one-shot HSE06 on r2SCAN+rVV10 orbitals and geometries run on unsupported 8-cation-layer (011) slab cleaved from ferroelectric o-ZrO2 (Pca21), c-axis polarization, 3 HCl added to each side of the slab, in-plane cell area 38 Å² (remark: not checked against measurements) finished: parent bulk phase energy with the monoclinic (P21/c) bulk set to zero = 62.4 meV per cation
RPBE//rev-vdW-DF2 run on H2 on Mo(321) with 16.2 preadsorbed Si atoms per nm², supercell area of 1.11 nm² (remark: the same calculation in rev-vdW-DF2 missed its lab check on clean surfaces; it may split as it lands; it binds differently on the clean surface) finished: ΔΔE_ads vs. clean surface (positive = weaker binding) = 0.31 eV
ωB97M-V//r2SCAN+rVV10 run on a-Si3N4 with 4.3 NH2/nm² and 4.3 NH/nm², reaction [C2H3O2]* + Ru(tmm)(CO)3 → [C2H3O2]Ru(tmm)(CO)2* + CO (Ru(tmm)(CO)3 = tricarbonyl(trimethylenemethane)ruthenium) at a full inhibitor layer of acetic acid (bound by AcOH + NH2* → C2H3O2* + NH3; 4.3 per nm²), surface cell area 1.16 nm² (remark: not checked against measurements; an unconfirmed saddle; its edge-sharing tetrahedra may be unusually reactive; one patch of a glass that a learned potential made; the slab has a lower form) finished: ETS relative to the separated reactants = 1.17 eV, activation energy Ea referenced to the adsorbed state = 1.90 eV
PBE0-D3(BJ)//ωB97X-D3(BJ) run on reaction SiF2Cl(g) → SiFCl(g) + F(g) (remark: not checked against measurements) finished: BDE at 0 K = 4.59 eV